Computed values

Calculations on F at the O position (F_O) in IGZO (InGaZnO4) in No. 10 (Ga and Zn ordered in rows, charge +1, on the O site with 1 Zn at 1.98 Å and 3 In at 2.15 to 2.17 Å, atom: O with 1 Zn at 2.02 Å and 3 In at 2.13 to 2.19 Å, 2.8 Å from the defect) with HSE06 ΔSCF on r2SCAN geometries (remark: such values missed their lab check) yield an O 1s XPS chemical shift vs. the equivalent site in the defect-free crystal of 0.60 eV and an O 1s core-level shift with respect to the site-averaged pristine bulk value of 0.36 eV.